Computed values

Task: estimate the DFT (r2SCAN) result for RhIr13Ti2 in Cm (near pair).
Answer: minimum distance between the two rhodium atoms 2.723 Å

Q: What does r²SCAN+D3(BJ) give for RhGa8Se7 in Pm (middle impurity pair)?
A: The minimum distance between the two rhodium atoms is 3.744 Å.